Simulation summary

| Compound | Case | Theory | Remark | Segregation energy from the fifth atomic layer to the top atomic layer (negative if favourable) [eV] | Segregation energy from the fifth atomic layer to the second atomic layer (negative if favourable) [eV] | Total-energy difference E3 − E5 for segregation from the fifth to the third atomic layer [eV] | Segregation energy from the fifth atomic layer to the fourth atomic layer (negative if favourable) [eV] |
|---|---|---|---|---|---|---|---|
| bare GaN(11-20) | neutral Al atom on Ga's site, lateral cell area of 1.14 nm² | rev-vdW-DF2//r2SCAN+rVV10 | r2SCAN+rVV10 missed its lab check | 0.34 | -0.03 | 0.03 | -0.01 |